First-principles data

LAK ΔSCF on r2SCAN geometries run on In-Ga-Zn oxide (amorphous, 2:1:2 metal atomic ratio), Ga atom (with a share of the trapped electrons; neighbours O at 1.86, 1.90 and 1.93 Å; nearest metal Ga at 2.39 Å; 2.55 Å from the defect) at interstitial H (charge -1; as a hydroxyl; nearest metals Ga at 2.3 Å, Ga at 2.5 Å, Ga at 2.6 Å, Zn at 2.6 Å and In at 2.6 Å) (remark: not checked against measurements; a learned potential made the glass; metals trap two of the electrons, and in HSE06 such forms are almost never as stable as charge +1; includes a lasting rearrangement of the glass; without the cell's charged background, about 0.2 eV higher per unit of positive charge) finished: core-level Ga 2p binding-energy shift (relative to its element's mean in the defect-free film) = -0.18 eV
r²SCAN run on In-Ga-Zn oxide (amorphous, 2:1:3 metal atomic ratio), Zn atom (bonded to 4 O; 3.14 Å from the defect) at an O vacancy holding one H (charge +1; as H on metal; the missing O was bonded to 1 Ga and 3 Zn; nearest metals Zn at 1.8 Å, Zn at 2.0 Å, Zn at 2.3 Å, Ga at 2.9 Å and Zn at 3.4 Å) (remark: not checked against measurements; a learned potential made the glass; without the cell's charged background, about 0.2 eV higher per unit of positive charge; with the core hole its sign may differ) finished: initial-state Zn 1s binding-energy shift (relative to its element's mean in the defect-free film) = -0.14 eV, initial-state Zn 1s binding-energy shift (relative to the same atom without the defect) = 0.09 eV
RPBE//r2SCAN+rVV10 run on (0001) surface of β-Si3N4 terminated by NH2 (6.0 nm⁻²) and NH (6.0 nm⁻²), etch step (*N)2(*NH)HfF + HF(g) → (*N)2HfF2···*NH2 (HF adding across the Hf-N back bond (to *NH); Hf in place of the reacting Si atom; the site also has a dative bond to *NH), cell area 1.50 nm² (remark: r2SCAN+rVV10 missed its lab check on barriers) finished: activation barrier (from the adsorbed state) = 0.74 eV, transition-state energy (relative to the separated reactants) = 0.32 eV, reverse barrier = 1.34 eV, overall barrier (largest rise from any state to a later one) = 0.74 eV
PBEsol on HSE06 geometries run on alpha-alumina (R-3c, #167), C replacing O paired with C replacing O, charge 0, spin 1, about C1 symmetry, nucleus: O with 4 Al at 1.83 to 2.06 Å, 3.48 Å from the atom with the most spin finished: isotropic ¹⁷O hyperfine coupling a = -9.07 MHz, axial ¹⁷O hyperfine coupling b (A∥ = a + 2b) = -1.90 MHz, quadrupole coupling eQVzz/h of ¹⁷O = 1.89 MHz, net spin on the atom (in its Voronoi cell) = 0.026 electrons
r2SCAN+rVV10//rev-vdW-DF2 run on surface reaction N2H4* → NH2NH* + H* over Rh(111) at a Me-amd coverage of 2.5 per nm², 1.57 nm² cell, Me-amd: N,N'-dimethylacetamidinate (remark: not checked against measurements; the slab's lower magnetic state isn't used) finished: reaction energy (each species adsorbed separately) = -0.52 eV
rev-vdW-DF2 run on the reaction HCOOH* → CHOH* + O* on Ru(0001) precovered with 2.9 CH2CHCH2 per nm², 1.02 nm² cell (remark: this method missed its lab check on clean surfaces' barriers; any barrier to entering the layer is left out) finished: energy of the transition state relative to the gas-phase reactant = -0.15 eV
transition-state theory on HSE06-D3(BJ)//r2SCAN+rVV10 run on clean (001)-oriented slab of monoclinic WO3, etch step Br2(g) → Br (on 1 O) + Br (on 1 W) (Br2 breaking its Br-Br bond), 1.08 nm² supercell (remark: not checked against measurements) finished: log10 of the rate of crossing the barrier in s⁻¹ (from the gas at 1 Torr, per free site, 25 °C) = -22.4, log10 of the rate of crossing the barrier in s⁻¹ (from the gas at 1 Torr, per free site, 250 °C) = -12.2, log10 of the rate of crossing the barrier in s⁻¹ (from the gas at 1 Torr, per free site, 600 °C) = -6.6, log10 of the rate constant of crossing the barrier in s⁻¹ (from the adsorbed state, 25 °C) = -21.6, log10 of the rate constant of crossing the barrier in s⁻¹ (from the adsorbed state, 250 °C) = -7.3, log10 of the rate constant of crossing the barrier in s⁻¹ (from the adsorbed state, 600 °C) = 0.3
transition-state theory on r2SCAN+rVV10 run on GaAs(110) surface with every top-layer Ga capped by one OH and every top-layer As capped by one H, reaction O-H* + ZnEt2 → O-ZnEt* + C2H6 (first ligand exchange), 1.35 nm² supercell (remark: this method missed its lab check on barriers) finished: log10 of the rate of crossing the barrier in s⁻¹ (from the gas at 1 Torr, per free site, 100 °C) = 2.0, log10 of the rate of crossing the barrier in s⁻¹ (from the gas at 1 Torr, per free site, 200 °C) = 1.4, log10 of the rate of crossing the barrier in s⁻¹ (from the gas at 1 Torr, per free site, 300 °C) = 1.0, log10 of the rate of crossing the barrier in s⁻¹ (from the gas at 1 Torr, per free site, 400 °C) = 0.8, log10 of the rate constant of crossing the barrier in s⁻¹ (from the adsorbed state, 100 °C) = 3.9, log10 of the rate constant of crossing the barrier in s⁻¹ (from the adsorbed state, 200 °C) = 5.7
HSE06 run on Ga vacancy near the Si3N4 interface on both polar faces of Al0.25Ga0.75N, in the Al0.25Ga0.75N layer, 3.2 Å from its metal-polar (0001) boundary with Si3N4 (interface 1) (remark: one site in one model; a metastable level; the defect moves or rebonds away from this site; includes a wider rearrangement of the stack; this method missed its lab check) finished: transition level above valence band of Al0.25Ga0.75N (+3/+2) = 1.14 eV
PBEsol on HSE06 geometries run on 4H-silicon carbide, Ga replacing Si paired with Ga replacing Si, 4H polytype, charge -1, spin 1/2, on the hexagonal site of Si and the hexagonal site of Si, about Cs symmetry, nucleus: Si with 4 C at 1.85 to 1.90 Å, 3.56 Å from the atom with the most spin, mean of 2 alike (remark: the isotropic part lacks core polarization) finished: isotropic ²⁹Si hyperfine coupling a = 5.79 MHz, axial ²⁹Si hyperfine coupling b (A∥ = a + 2b) = -0.22 MHz
r²SCAN run on amorphous Ga-Zn oxide (Ga:Zn = 2:1), O atom (of a hydroxyl; neighbours Ga at 2.00 Å (which has 4 O), Zn at 2.01 Å (4 O), Ga at 2.19 Å (3 O); H at 1.008 Å; 1.01 Å from the defect) at interstitial H (charge -1; as a hydroxyl; nearest metals Ga at 2.5 Å, Zn at 2.5 Å, Ga at 2.5 Å, Ga at 2.7 Å and Ga at 2.8 Å) (remark: not checked against measurements; a learned potential made the glass; metals trap two of the electrons; without the cell's charged background, about 0.2 eV higher per unit of positive charge; with the core hole its sign may differ) finished: initial-state O 1s binding-energy shift (relative to its element's mean in the defect-free film) = 0.99 eV, initial-state O 1s binding-energy shift (relative to the same atom without the defect) = 0.71 eV
HSE06-D3(BJ)//r2SCAN+rVV10 run on AlN(10-10), with one OH on each top Al and one H on each top N, reaction O-H* + Si2Cl6 → O-Si(SiCl3)Cl2* + HCl (first ligand exchange; SiCl3 = trichlorosilyl), 0.93 nm² cell (remark: not checked against measurements) finished: adsorption energy before reaction (negative if bound) = -0.82 eV, reaction energy (from the separated reactants to the separated products) = -0.99 eV, reaction energy (from the separated reactants to the separated products, at the best site found) = -1.12 eV, reaction energy (from the separated reactants to the adsorbed products, before desorption) = -1.16 eV, desorption energy of the gaseous product = 0.16 eV
GGA-PBEsol run on BaTiO3 (perovskite, 8 f.u.) with 1 Zn-for-Ti and 2 Ta-for-Ti substitutions, most favorable arrangement found, cell and ions relaxed, space group Cm (No. 8), referred to pseudo-cubic axes a ≤ b ≤ c (remark: the same calculation in r2SCAN+rVV10 missed its lab check; the cell is polar, so this may be a frozen ferroelectric's response) finished: soft-mode frequency along a = 107 cm-1, soft-mode frequency along b = 85 cm-1, soft-mode frequency along c = 85 cm-1, soft-mode share of the ionic permittivity along a = 0.22, soft-mode share of the ionic permittivity along b = 0.14, soft-mode share of the ionic permittivity along c = 0.14
PBEsol ΔSCF on r2SCAN+rVV10 geometries run on α-cristobalite SiO2(101) surface with 4.9 single silanol groups per nm², Cu atom (in C5H7CuO2; bonded to 2 O, and to O of the surface) of the adsorbed product of the step O-H* + Cu(acac)2 → O-Cu(acac)* + Hacac, adsorbed at an areal density of 0.61/nm² (remark: not checked against measurements; the product may have lower forms; less sure, as electrons probably drifted into a level that the hole pulls down; about the mean of a spin-split line; less sure for a transition metal in a compound) finished: core-level Cu 2p3/2 binding-energy shift (relative to Cu bonded to 2 O and 2 C in gaseous Cu(hfac)(vtms)) = -0.61 eV
r²SCAN run on hexagonal lanthanum oxide, Ir replacing La finished: distance from the Ir atom to its nearest neighbour, O (charge -2) = 2.06 Å, displacement of the Ir atom from the lattice site (charge -2) = 1.26 Å, distance from the Ir atom to its nearest neighbour, O (charge -4) = 2.05 Å, displacement of the Ir atom from the lattice site (charge -4) = 1.33 Å
HSE06 (partly with r2SCAN force constants) + T-matrix and Boltzmann transport run on wurtzite GaN (P63mc), Pb on Ga's site, charge -1, no free-carrier scattering, averaged over directions (remark: the same calculation in r2SCAN missed its lab check on dopants that give free carriers; the defect's scattering is probably a little low) finished: lattice thermal conductivity at 300 K (1e17 defects/cm³) = 236 W/(m K), lattice thermal conductivity at 300 K (1e18 defects/cm³) = 221 W/(m K), lattice thermal conductivity at 300 K (1e19 defects/cm³) = 169 W/(m K), lattice thermal conductivity at 300 K (1e20 defects/cm³) = 76.6 W/(m K)